Simulation summary

r²SCAN predicts that trigonal In₃BN₃P (P3m1, #156) (remark: without LO-TO splitting) has a highest zone-center phonon frequency of 919 cm⁻¹.
r²SCAN gives Ag2HgGeSe4 (I-42m) (remark: without LO-TO splitting) a highest zone-center phonon frequency of 265 cm⁻¹.
PET-OMAD-S (machine-learned potential) predicts that tetragonal AuPd₂La (P4/mmm, #123) (remark: without LO-TO splitting) has a highest zone-center phonon frequency of 134 cm⁻¹.
r²SCAN gives ScInAl2N4 (P-4m2) (remark: without LO-TO splitting) a highest zone-center phonon frequency of 757 cm⁻¹.
r²SCAN+rVV10 predicts that Hf3WSe5Te3 (P3m1) (remark: without LO-TO splitting) has a highest zone-center phonon frequency of 234 cm⁻¹.
HSE12 predicts that trigonal ScAg₂CsP₂O₈ (P-3m1, #164) (remark: without LO-TO splitting) has a highest zone-center phonon frequency of 1168 cm⁻¹.
PBEsol predicts that monoclinic NbScSr₂O₆ (C2/m, #12) (remark: without LO-TO splitting) has a highest zone-center phonon frequency of 806 cm⁻¹.
PBEsol predicts that FeNi7 (Fm-3m) (remark: without LO-TO splitting) has a highest zone-center phonon frequency of 312 cm⁻¹.
r²SCAN predicts that monoclinic HfIn₄O₈ (C2/m, #12) (remark: without LO-TO splitting) has a highest zone-center phonon frequency of 739 cm⁻¹.
LDA predicts that half-Heusler BiCoHf (remark: without LO-TO splitting) has a highest zone-center phonon frequency of 227 cm⁻¹.
PET-OMat-S (machine-learned potential) predicts that tetragonal Ga₄Ni₃CoGe₄ (I-42m, #121) (-3.6% uniaxial deformation along [110]) (remark: without LO-TO splitting) has a highest zone-center phonon frequency of 262 cm⁻¹.
LDA gives cubic Ru₂MnAs (Fm-3m, #225) (remark: without LO-TO splitting) a highest zone-center phonon frequency of 250 cm⁻¹.
PET-MAD-S 1.6 (machine-learned potential) predicts that orthorhombic Al₃BP₃Sb (Amm2, #38) (remark: without LO-TO splitting) has a highest zone-center phonon frequency of 578 cm⁻¹.
PBEsol predicts that tetragonal Sn₂Rh (I4/mcm, #140) (biaxial ε_∥ = -1%, (001) plane) (remark: without LO-TO splitting) has a highest zone-center phonon frequency of 233 cm⁻¹.
GAM gives tetragonal NbTa₂ (P4/nmm, #129) (remark: without LO-TO splitting) a highest zone-center phonon frequency of 213 cm⁻¹.
PET-OMAD-S (machine-learned potential) gives Sr2Ir2GaSi (P4mm) (remark: without LO-TO splitting) a highest zone-center phonon frequency of 360 cm⁻¹.